Relaxed structures from a DFT study of the etch step (*Ge)2GeF2 + HF(g) + HF(g) → (*Ge)GeF3 + *GeH + HF(g) (HF breaking the Ge-Ge back bond, with a second HF as the proton's relay; once the site has reacted with 1 HF) on Ge(111), with one H on each top Ge atom

They can include metastable forms, forms that only their symmetry keeps from distorting, and reference structures, such as a clean host or a free molecule. Many lattices were held, and may come from another functional. Learned potentials proposed many of the starting structures, and made any amorphous part.

A slab (4 F, 54 Ge and 20 H atoms), relaxed in r2SCAN+rVV10 with the first 27 atoms held:
78
Lattice="11.9997 0 0 -5.9999 10.3921 0 0 0 27.5" pbc="T T F"
H 0 0 6
H 4 0 6
H 8 0 6
H -2 3.464 6
H 2 3.464 6
H 6 3.464 6
H -4 6.928 6
H 0 6.928 6
H 4 6.928 6
Ge 0 0 7.541
Ge 4 0 7.541
Ge 8 0 7.541
Ge -2 3.464 7.541
Ge 2 3.464 7.541
Ge 6 3.464 7.541
Ge -4 6.928 7.541
Ge 0 6.928 7.541
Ge 4 6.928 7.541
Ge 0 2.309 8.358
Ge 4 2.309 8.358
Ge 8 2.309 8.358
Ge -2 5.773 8.358
Ge 2 5.773 8.358
Ge 6 5.773 8.358
Ge -4 9.237 8.358
Ge 0 9.237 8.358
Ge 4 9.237 8.358
Ge 3.997 2.239 10.75
Ge -0.006 2.317 10.797
Ge 8.003 2.32 10.8
Ge -2.006 5.777 10.798
Ge 2.005 5.765 10.798
Ge 6 5.763 10.801
Ge -4.022 9.221 10.809
Ge 0.018 9.225 10.801
Ge 4.004 9.248 10.815
Ge 4.003 4.535 11.493
Ge 1.989 1.149 11.604
Ge 6.01 1.149 11.597
Ge 10 1.168 11.641
Ge -0.002 4.629 11.618
Ge 8.001 4.626 11.648
Ge -1.997 8.09 11.602
Ge 2.026 8.073 11.656
Ge 5.974 8.066 11.677
Ge 4.007 4.49 13.895
Ge 2.019 1.234 14.038
Ge 5.977 1.246 14.027
H 3.995 6.054 13.985
Ge -1.998 8.144 14.035
Ge 10.001 1.201 14.089
Ge -0.008 4.669 14.062
Ge 8.005 4.674 14.102
Ge 1.91 8.201 14.112
Ge 6.091 8.181 14.144
Ge 4.006 0.062 14.83
Ge 2 3.535 14.839
Ge 0.046 0.114 14.874
Ge 7.948 0.123 14.865
Ge -1.995 3.511 14.875
Ge 5.999 3.529 14.867
Ge -3.941 6.976 14.906
Ge -0.037 6.969 14.876
Ge 3.984 7.545 15.221
H 4.004 0.043 16.379
H 7.899 0.137 16.407
H 0.109 0.156 16.415
H -1.971 3.504 16.422
H 2.086 3.536 16.38
H 5.883 3.474 16.398
F 3.927 6.223 16.384
H -3.848 7.02 16.44
H -0.058 6.962 16.422
F 4.024 8.753 16.617
H 5.059 8.27 17.636
F 6.57 5.523 17.653
H 6.211 6.368 17.872
F 5.809 7.94 18.135

A slab (4 F, 54 Ge and 20 H atoms), relaxed in r2SCAN+rVV10 with the first 27 atoms held:
78
Lattice="11.9997 0 0 -5.9999 10.3921 0 0 0 27.5" pbc="T T F"
H 0 0 6
H 4 0 6
H 8 0 6
H -2 3.464 6
H 2 3.464 6
H 6 3.464 6
H -4 6.928 6
H 0 6.928 6
H 4 6.928 6
Ge 0 0 7.541
Ge 4 0 7.541
Ge 8 0 7.541
Ge -2 3.464 7.541
Ge 2 3.464 7.541
Ge 6 3.464 7.541
Ge -4 6.928 7.541
Ge 0 6.928 7.541
Ge 4 6.928 7.541
Ge 0 2.309 8.358
Ge 4 2.309 8.358
Ge 8 2.309 8.358
Ge -2 5.773 8.358
Ge 2 5.773 8.358
Ge 6 5.773 8.358
Ge -4 9.237 8.358
Ge 0 9.237 8.358
Ge 4 9.237 8.358
Ge -0.013 2.314 10.796
Ge 3.992 2.291 10.776
Ge 7.987 2.31 10.79
Ge 1.994 5.749 10.813
Ge -2.008 5.769 10.796
Ge 5.992 5.776 10.795
Ge 0.036 9.214 10.831
Ge 4.017 9.245 10.806
Ge -3.97 9.251 10.763
Ge 5.99 1.149 11.603
Ge 1.988 1.153 11.599
Ge 9.983 1.163 11.617
Ge -0.016 4.617 11.646
Ge 3.998 4.587 11.594
Ge 7.987 4.616 11.61
Ge -1.996 8.081 11.603
Ge 6.046 8.107 11.557
Ge 2.068 8.039 11.699
Ge 1.937 1.155 14.03
Ge 5.916 1.187 14.034
Ge 3.932 4.47 14.022
Ge 7.95 4.632 14.049
Ge -2.1 8.099 14.033
Ge 6.055 8.186 13.969
Ge 9.956 1.186 14.056
Ge -0.039 4.637 14.096
Ge 1.834 8.187 14.194
H 4.712 7.516 14.251
H 3.858 5.957 14.441
Ge 3.931 0.008 14.837
Ge 11.952 0.039 14.85
Ge 7.927 6.93 14.848
Ge 7.918 0.126 14.883
Ge 1.929 3.418 14.871
Ge 5.966 3.472 14.86
Ge 9.948 3.489 14.856
Ge -0.152 6.947 14.89
Ge 3.133 7.246 16.112
H 3.945 0 16.385
H 11.975 0.017 16.389
H 7.892 0.189 16.422
H 1.968 3.322 16.406
H 5.961 3.45 16.404
H 9.934 3.468 16.404
H 7.958 6.946 16.387
H -0.198 6.98 16.433
F 4.789 6.813 16.591
F 2.322 5.845 16.758
F 2.899 8.413 17.384
H 5.775 7.815 17.519
F 6.425 8.403 17.851

A slab (4 F, 54 Ge and 20 H atoms), relaxed in r2SCAN+rVV10 with the first 27 atoms held:
78
Lattice="11.9997 0 0 -5.9999 10.3921 0 0 0 27.5" pbc="T T F"
H 0 0 6
H 4 0 6
H 8 0 6
H -2 3.464 6
H 2 3.464 6
H 6 3.464 6
H -4 6.928 6
H 0 6.928 6
H 4 6.928 6
Ge 0 0 7.541
Ge 4 0 7.541
Ge 8 0 7.541
Ge -2 3.464 7.541
Ge 2 3.464 7.541
Ge 6 3.464 7.541
Ge -4 6.928 7.541
Ge 0 6.928 7.541
Ge 4 6.928 7.541
Ge 0 2.309 8.358
Ge 4 2.309 8.358
Ge 8 2.309 8.358
Ge -2 5.773 8.358
Ge 2 5.773 8.358
Ge 6 5.773 8.358
Ge -4 9.237 8.358
Ge 0 9.237 8.358
Ge 4 9.237 8.358
Ge 3.994 2.24 10.751
Ge 0.002 2.317 10.797
Ge 8.002 2.316 10.783
Ge -1.998 5.788 10.798
Ge 2.004 5.77 10.797
Ge 5.995 5.771 10.797
Ge -4.013 9.224 10.817
Ge 0.015 9.221 10.813
Ge 4.006 9.245 10.814
Ge 4.001 4.538 11.489
Ge 1.993 1.149 11.624
Ge 6.011 1.152 11.587
Ge 9.999 1.168 11.612
Ge 0.001 4.63 11.617
Ge 8.003 4.624 11.595
Ge -1.999 8.092 11.648
Ge 2.031 8.073 11.669
Ge 5.981 8.073 11.687
Ge 4.007 4.497 13.891
Ge 5.979 1.235 14.013
Ge 9.999 1.195 14.047
Ge 8.013 4.669 14.028
H 4.012 6.06 13.986
Ge 2.031 1.239 14.066
Ge -0.007 4.671 14.06
Ge -2.003 8.15 14.101
Ge 1.916 8.193 14.134
Ge 6.1 8.194 14.16
Ge -2.002 3.502 14.837
Ge 2.003 3.545 14.846
Ge 6.018 3.53 14.819
Ge 0.038 0.137 14.869
Ge 4.02 0.078 14.871
Ge 7.955 0.127 14.853
Ge -3.954 6.937 14.911
Ge -0.032 6.963 14.899
Ge 4.002 7.547 15.24
H 4.109 0.129 16.407
H 7.915 0.168 16.395
H -0.001 0.251 16.403
H -2.011 3.497 16.385
H 5.946 3.529 16.361
H 2.089 3.56 16.386
F 4.006 6.224 16.402
H 8.063 6.801 16.444
H -0.031 6.932 16.445
F 4.014 8.769 16.628
F -3.933 9.275 17.172
H 5.12 8.577 17.622
H -4.732 8.977 17.589
F 5.899 8.446 18.176

A slab (4 F, 54 Ge and 20 H atoms), relaxed in r2SCAN+rVV10 with the first 27 atoms held:
78
Lattice="11.9997 0 0 -5.9999 10.3921 0 0 0 27.5" pbc="T T F"
H 0 0 6
H 4 0 6
H 8 0 6
H -2 3.464 6
H 2 3.464 6
H 6 3.464 6
H -4 6.928 6
H 0 6.928 6
H 4 6.928 6
Ge 0 0 7.541
Ge 4 0 7.541
Ge 8 0 7.541
Ge -2 3.464 7.541
Ge 2 3.464 7.541
Ge 6 3.464 7.541
Ge -4 6.928 7.541
Ge 0 6.928 7.541
Ge 4 6.928 7.541
Ge 0 2.309 8.358
Ge 4 2.309 8.358
Ge 8 2.309 8.358
Ge -2 5.773 8.358
Ge 2 5.773 8.358
Ge 6 5.773 8.358
Ge -4 9.237 8.358
Ge 0 9.237 8.358
Ge 4 9.237 8.358
Ge 3.997 2.24 10.75
Ge -0.004 2.318 10.797
Ge 8.007 2.323 10.799
Ge -2.004 5.781 10.798
Ge 2.005 5.768 10.797
Ge 5.999 5.763 10.8
Ge -4.019 9.221 10.809
Ge 0.021 9.228 10.802
Ge 4.006 9.248 10.815
Ge 4.002 4.536 11.494
Ge 1.99 1.149 11.604
Ge 6.012 1.154 11.594
Ge 10.002 1.167 11.64
Ge -0.001 4.63 11.617
Ge 8.003 4.63 11.644
Ge -1.994 8.094 11.604
Ge 2.028 8.075 11.658
Ge 5.977 8.066 11.677
Ge 4.005 4.493 13.896
Ge 2.021 1.237 14.038
Ge 5.979 1.252 14.023
H 3.988 6.056 13.98
Ge -1.996 8.149 14.037
Ge 10.005 1.199 14.087
Ge -0.006 4.672 14.061
Ge 8.007 4.675 14.096
Ge 1.907 8.205 14.114
Ge 6.092 8.178 14.145
Ge 4.01 0.068 14.828
Ge 2 3.536 14.841
Ge 0.051 0.111 14.874
Ge 7.948 0.128 14.862
Ge -1.994 3.51 14.869
Ge 6.001 3.535 14.864
Ge -3.937 6.976 14.905
Ge -0.036 6.97 14.879
Ge 3.981 7.55 15.22
H 4.016 0.056 16.376
H 7.897 0.145 16.403
H 0.109 0.154 16.415
H -1.974 3.506 16.416
H 2.084 3.535 16.382
H 5.892 3.478 16.396
F 3.919 6.235 16.389
H -3.845 7.013 16.439
H -0.055 6.962 16.424
F 4.013 8.768 16.607
H 5.075 8.319 17.607
F 6.539 5.554 17.654
H 6.204 6.41 17.859
F 5.836 7.995 18.093

A slab (4 F, 54 Ge and 20 H atoms), relaxed in r2SCAN+rVV10 with the first 27 atoms held:
78
Lattice="11.9997 0 0 -5.9999 10.3921 0 0 0 27.5" pbc="T T F"
H 0 0 6
H 4 0 6
H 8 0 6
H -2 3.464 6
H 2 3.464 6
H 6 3.464 6
H -4 6.928 6
H 0 6.928 6
H 4 6.928 6
Ge 0 0 7.541
Ge 4 0 7.541
Ge 8 0 7.541
Ge -2 3.464 7.541
Ge 2 3.464 7.541
Ge 6 3.464 7.541
Ge -4 6.928 7.541
Ge 0 6.928 7.541
Ge 4 6.928 7.541
Ge 0 2.309 8.358
Ge 4 2.309 8.358
Ge 8 2.309 8.358
Ge -2 5.773 8.358
Ge 2 5.773 8.358
Ge 6 5.773 8.358
Ge -4 9.237 8.358
Ge 0 9.237 8.358
Ge 4 9.237 8.358
Ge 0.001 2.309 10.79
Ge 4.003 2.25 10.754
Ge 8.007 2.316 10.795
Ge -1.998 5.783 10.794
Ge 2.003 5.776 10.798
Ge 5.999 5.768 10.797
Ge -4.014 9.223 10.81
Ge 0.019 9.227 10.811
Ge 3.997 9.245 10.816
Ge 4.001 4.55 11.5
Ge 1.998 1.149 11.604
Ge 6.011 1.154 11.605
Ge 10.006 1.165 11.629
Ge 0.002 4.62 11.597
Ge 8.006 4.626 11.616
Ge -1.995 8.091 11.623
Ge 2.023 8.074 11.686
Ge 5.976 8.071 11.668
Ge 4.006 4.499 13.903
Ge 2.033 1.226 14.039
Ge 5.991 1.227 14.039
Ge -0.007 4.656 14.031
Ge 10.001 1.181 14.069
Ge 8.016 4.66 14.06
H 4.005 6.05 14.067
Ge -1.99 8.137 14.065
Ge 6.099 8.188 14.132
Ge 1.895 8.19 14.158
Ge -1.989 3.492 14.844
Ge 1.998 3.528 14.827
Ge 6.009 3.524 14.836
Ge 0.055 0.118 14.87
Ge 4.014 0.058 14.853
Ge 7.963 0.123 14.891
Ge -0.047 6.929 14.894
Ge -3.951 6.954 14.889
Ge 4.003 7.631 15.263
H 4.014 0.056 16.399
H 0.104 0.152 16.411
H 7.946 0.218 16.422
H -1.976 3.502 16.392
H 2.064 3.539 16.37
H 5.932 3.532 16.378
H -0.112 6.832 16.428
H -3.925 6.938 16.435
F 3.973 6.271 16.466
F 3.997 8.815 16.59
H 2.988 6.529 17.63
F 0.873 8.763 17.664
H 1.424 8.047 17.936
F 2.273 6.688 18.244

A slab (4 F, 54 Ge and 20 H atoms), relaxed in r2SCAN+rVV10 with the first 27 atoms held:
78
Lattice="11.9997 0 0 -5.9999 10.3921 0 0 0 27.5" pbc="T T F"
H 0 0 6
H 4 0 6
H 8 0 6
H -2 3.464 6
H 2 3.464 6
H 6 3.464 6
H -4 6.928 6
H 0 6.928 6
H 4 6.928 6
Ge 0 0 7.541
Ge 4 0 7.541
Ge 8 0 7.541
Ge -2 3.464 7.541
Ge 2 3.464 7.541
Ge 6 3.464 7.541
Ge -4 6.928 7.541
Ge 0 6.928 7.541
Ge 4 6.928 7.541
Ge 0 2.309 8.358
Ge 4 2.309 8.358
Ge 8 2.309 8.358
Ge -2 5.773 8.358
Ge 2 5.773 8.358
Ge 6 5.773 8.358
Ge -4 9.237 8.358
Ge 0 9.237 8.358
Ge 4 9.237 8.358
Ge 3.998 2.24 10.75
Ge -0.004 2.318 10.796
Ge 8.004 2.322 10.799
Ge -2.003 5.781 10.798
Ge 2.006 5.767 10.797
Ge 6 5.764 10.8
Ge -4.018 9.223 10.81
Ge 0.022 9.228 10.802
Ge 4.007 9.251 10.814
Ge 4.004 4.535 11.493
Ge 1.99 1.15 11.605
Ge 6.011 1.153 11.6
Ge 10.001 1.169 11.638
Ge -0.001 4.63 11.617
Ge 8.003 4.63 11.641
Ge -1.992 8.094 11.606
Ge 2.031 8.075 11.653
Ge 5.977 8.067 11.676
Ge 4.009 4.494 13.895
Ge 2.02 1.237 14.04
Ge 5.978 1.25 14.031
H 3.993 6.058 13.98
Ge -1.995 8.149 14.04
Ge 10.004 1.203 14.085
Ge -0.004 4.673 14.06
Ge 8.007 4.676 14.091
Ge 1.912 8.207 14.108
Ge 6.094 8.18 14.143
Ge 4.006 0.067 14.834
Ge 2.003 3.538 14.839
Ge 0.048 0.113 14.872
Ge 7.952 0.128 14.862
Ge -1.993 3.514 14.868
Ge 6.003 3.536 14.865
Ge -3.938 6.975 14.903
Ge -0.03 6.973 14.874
Ge 3.984 7.549 15.22
H 3.999 0.048 16.383
H 7.908 0.139 16.403
H 0.104 0.152 16.414
H -1.975 3.509 16.414
H 2.087 3.543 16.38
H 5.898 3.489 16.396
F 3.913 6.235 16.389
H -3.855 7.012 16.438
H -0.038 6.963 16.419
F 4.019 8.765 16.609
F 6.537 5.568 17.659
H 5.017 8.296 17.662
H 6.173 6.405 17.894
F 5.741 7.962 18.196

A slab (3 F, 54 Ge and 19 H atoms), relaxed in r2SCAN+rVV10 with the first 27 atoms held:
76
Lattice="11.9997 0 0 -5.9999 10.3921 0 0 0 27.5" pbc="T T F"
H 0 0 6
H 4 0 6
H 8 0 6
H -2 3.464 6
H 2 3.464 6
H 6 3.464 6
H -4 6.928 6
H 0 6.928 6
H 4 6.928 6
Ge 0 0 7.541
Ge 4 0 7.541
Ge 8 0 7.541
Ge -2 3.464 7.541
Ge 2 3.464 7.541
Ge 6 3.464 7.541
Ge -4 6.928 7.541
Ge 0 6.928 7.541
Ge 4 6.928 7.541
Ge 0 2.309 8.358
Ge 4 2.309 8.358
Ge 8 2.309 8.358
Ge -2 5.773 8.358
Ge 2 5.773 8.358
Ge 6 5.773 8.358
Ge -4 9.237 8.358
Ge 0 9.237 8.358
Ge 4 9.237 8.358
Ge 0.008 2.315 10.796
Ge 4.005 2.264 10.767
Ge 8.018 2.314 10.799
Ge 6.003 5.748 10.809
Ge -1.987 5.773 10.795
Ge 2.01 5.776 10.792
Ge -4.046 9.207 10.833
Ge 3.989 9.245 10.811
Ge -0.024 9.257 10.767
Ge 2.002 1.143 11.602
Ge 6.021 1.16 11.612
Ge 10.019 1.161 11.636
Ge 0.018 4.624 11.621
Ge 4.005 4.559 11.55
Ge 8.022 4.621 11.632
Ge -2.001 8.086 11.596
Ge 1.964 8.106 11.559
Ge 5.931 8.034 11.725
Ge 2.076 1.215 14.032
Ge 4.083 4.5 13.962
Ge -1.906 8.113 14.024
Ge 1.939 8.208 13.971
Ge 6.055 1.186 14.053
Ge 10.055 1.181 14.083
Ge 8.061 4.642 14.078
Ge 0.062 4.65 14.066
Ge 6.157 8.164 14.234
H 4.185 6.005 14.256
H 3.284 7.554 14.294
Ge 4.057 0.027 14.826
Ge 0.072 6.957 14.85
Ge 0.1 0.12 14.9
Ge 8.038 0.055 14.858
Ge -1.933 3.494 14.861
Ge 2.067 3.51 14.853
Ge 6.075 3.468 14.858
Ge -3.836 6.942 14.892
Ge 4.737 7.333 16.122
H 4.04 0.011 16.374
H 8.002 0.002 16.4
H 0.149 0.21 16.438
H -1.939 3.491 16.409
H 2.096 3.481 16.396
H 6.014 3.457 16.4
F 3.249 6.474 16.445
H -3.727 6.937 16.429
H 0.061 6.995 16.393
F 5.795 6.336 17.087
F 4.426 8.73 17.119

A slab (3 F, 54 Ge and 19 H atoms), relaxed in r2SCAN+rVV10 with the first 27 atoms held:
76
Lattice="11.9997 0 0 -5.9999 10.3921 0 0 0 27.5" pbc="T T F"
H 0 0 6
H 4 0 6
H 8 0 6
H -2 3.464 6
H 2 3.464 6
H 6 3.464 6
H -4 6.928 6
H 0 6.928 6
H 4 6.928 6
Ge 0 0 7.541
Ge 4 0 7.541
Ge 8 0 7.541
Ge -2 3.464 7.541
Ge 2 3.464 7.541
Ge 6 3.464 7.541
Ge -4 6.928 7.541
Ge 0 6.928 7.541
Ge 4 6.928 7.541
Ge 0 2.309 8.358
Ge 4 2.309 8.358
Ge 8 2.309 8.358
Ge -2 5.773 8.358
Ge 2 5.773 8.358
Ge 6 5.773 8.358
Ge -4 9.237 8.358
Ge 0 9.237 8.358
Ge 4 9.237 8.358
Ge -0.011 2.316 10.795
Ge 3.995 2.299 10.777
Ge 7.991 2.315 10.792
Ge -2.005 5.77 10.797
Ge 1.999 5.755 10.815
Ge 5.995 5.78 10.793
Ge 0.046 9.213 10.834
Ge 4.024 9.243 10.805
Ge -3.956 9.259 10.759
Ge 6.061 8.113 11.538
Ge 1.99 1.158 11.596
Ge 5.993 1.151 11.595
Ge 9.988 1.163 11.614
Ge -0.011 4.619 11.642
Ge 4.001 4.594 11.605
Ge 7.988 4.622 11.616
Ge -1.99 8.081 11.605
Ge 2.076 8.043 11.718
Ge 6.026 8.162 13.941
Ge 1.93 1.145 14.029
Ge 5.912 1.2 14.024
Ge 3.917 4.479 14.036
Ge -2.107 8.095 14.037
Ge 9.949 1.182 14.055
Ge -0.04 4.631 14.09
Ge 7.946 4.635 14.06
H 4.687 7.473 14.177
Ge 1.832 8.188 14.222
H 3.847 5.954 14.478
Ge 3.935 0.01 14.825
Ge 11.941 0.009 14.829
Ge 7.905 6.94 14.843
Ge 7.903 0.137 14.878
Ge 1.92 3.408 14.876
Ge 5.956 3.478 14.859
Ge 9.947 3.487 14.853
Ge -0.16 6.938 14.89
Ge 3.072 7.319 16.189
H 3.955 0.01 16.373
H 7.892 0.229 16.416
H 1.947 3.308 16.412
H 5.961 3.438 16.404
H 9.947 3.467 16.401
H -0.205 6.938 16.435
H 7.911 6.978 16.386
H 5.975 10.354 16.373
F 4.756 7.149 16.605
F 2.432 5.802 16.764
F 2.57 8.383 17.47
